Calculated properties

reaction RuCp2* → Ru(cyclo[CCHCHCHCH])(Cp)* + H* on Ru(0001) precovered with 10.1 O per nm², cell cross-section 1.59 nm^2 by harmonic transition-state theory on RPBE//rev-vdW-DF2 (remark: the barrier may be too low, as DFT didn't follow the whole path; any barrier to entering the layer is left out; may be too fast, as any rise to the separated fragments isn't counted) → log10 of the reactive sticking probability at 300 °C, assuming no blocking by the layer -13.6
bond-breaking step MoO2Br2* → MoO2Br* + bromine adatom on molybdenum (110) with a preadsorbed NH density of 10.7 nm⁻², cell cross-section 1.12 nm^2 by harmonic transition-state theory on r2SCAN+rVV10//rev-vdW-DF2 (remark: the same calculation in rev-vdW-DF2 missed its lab check on clean surfaces' barriers; the barrier may be far too high, as the path may not begin at the reactant's lowest pose; the saddle has no imaginary mode on a rigid slab; the layer rearranges into a higher form than its reference, and a lower one may exist; may be too fast, as any rise to the separated fragments isn't counted) → log10 of the reactive sticking probability at 300 °C, assuming no blocking by the layer 0.0
reaction Rh(cod)(Cp)* → Rh(cyclo[CH2CH2CHCHCH2CHCHCH])(Cp)* + H* on Rh(111) precovered with 10.2 H per nm², 1.57 nm² cell, cod: 1,5-cyclooctadiene by harmonic transition-state theory on RPBE//rev-vdW-DF2 (remark: any barrier to entering the layer is left out; may be too fast, as any rise to the separated fragments isn't counted) → log10 of the reactive sticking probability at 300 °C, assuming no blocking by the layer -13.3
reaction HI* → H* + I* on Al-terminated θ-CuAl2(001) precovered with 10.9 F per nm², cell cross-section 1.46 nm^2 by harmonic transition-state theory on r2SCAN+rVV10//rev-vdW-DF2 (remark: the same calculation in rev-vdW-DF2 missed its lab check on clean surfaces' barriers; the layer has a lower arrangement that the search missed; the surface itself rearranges; counts from the reactant's rearranged layer; the top may be too high, as its layer is in a higher form than the reactant's; the search may have missed a lower arrangement of the layer; may include a further rebuilding of the surface; any barrier to entering the layer is left out; only an estimate, as no saddle converged) → log10 of the reactive sticking probability at 300 °C, assuming no blocking by the layer -1.7